AlGa2 (I4/mmm), on the lattice of InGa2 / r2SCAN+SOC (remark: doubtful) / avg. Fermi velocity vF 11.11 10⁵ m/s
Ag2NiAu (P4/mmm), at 3 GPa / r²SCAN / avg. Fermi velocity vF 5.044 10⁵ m/s
titanium tritelluride (P4/mmm), on the lattice of SnTe3 / SCAN+rVV10 (remark: doubtful) / avg. Fermi velocity vF 7.858 10⁵ m/s
Mo2GaC (P-6m2), +1.5% shear strain between [1-100] and [11-20] / PBEsol / avg. Fermi velocity vF 3.660 10⁵ m/s / strain energy 0.944 meV atom⁻¹ / shearing stress 1.369 GPa
PdAuGa2 (P4/mmm) / WC (remark: doubtful) / avg. Fermi velocity vF 9.496 10⁵ m/s
HfPd2In (P4/mmm) / r²SCAN (remark: doubtful) / avg. Fermi velocity vF 5.407 10⁵ m/s
MnCoPtNi (Pmmm) / TPSS (remark: doubtful) / avg. Fermi velocity vF 2.547 10⁵ m/s
CaNiO2 (P4/mmm) / PBEsol (remark: doubtful) / avg. Fermi velocity vF 2.480 10⁵ m/s / maximum local spin moment 0.355 μB
TaSiC2 (Pmm2) / LDA (remark: doubtful) / avg. Fermi velocity vF 3.828 10⁵ m/s
Zr2SnB (R-3m) / TASK (remark: doubtful) / avg. Fermi velocity vF 6.602 10⁵ m/s
Ba2ZnGa (Imm2) / PBEsol / avg. Fermi velocity vF 3.647 10⁵ m/s
YbPt (Pm-3m), +1.2% biaxial strain in the (111) plane / WC / avg. Fermi velocity vF 0.348 10⁵ m/s
α-tantalum hemicarbide / TASK (remark: doubtful) / avg. Fermi velocity vF 4.996 10⁵ m/s
AuCu3-type PuPt3 / LDA (VWN) / avg. Fermi velocity vF 0.965 10⁵ m/s
PdCd (Pm-3m), on the lattice of PdIn / rev-vdW-DF2 (remark: doubtful) / avg. Fermi velocity vF 7.724 10⁵ m/s
Pd2CuIn (P4/mmm), +1% biaxial strain in the (110) plane / r²SCAN (remark: doubtful) / avg. Fermi velocity vF 6.109 10⁵ m/s
Sr3Tl (P4/mmm) / TM / avg. Fermi velocity vF 3.344 10⁵ m/s
sulfur (Pm-3m), at 1.5 GPa / WC (remark: doubtful) / avg. Fermi velocity vF 15.16 10⁵ m/s
NbWMo2 (Fm-3m), on the lattice of NbWCr2 / PBEsol (remark: doubtful) / avg. Fermi velocity vF 7.410 10⁵ m/s
Hf2GaC (R3m), at 4 GPa / AM05 / avg. Fermi velocity vF 5.796 10⁵ m/s
TiSe2 (R-3m), +0.8% biaxial strain in the (0001) plane / LDA / avg. Fermi velocity vF 3.483 10⁵ m/s
HfTe (P4/nmm), +3.6% biaxial strain in the (001) plane, other dimensions held / rVV10 (remark: doubtful) / avg. Fermi velocity vF 2.676 10⁵ m/s
AgCu (P4/mmm), +2% uniaxial strain along [100], other dimensions held / r²SCAN (remark: doubtful) / avg. Fermi velocity vF 12.36 10⁵ m/s
AsSe2 (P-3m1) / AM05 (remark: doubtful) / avg. Fermi velocity vF 7.293 10⁵ m/s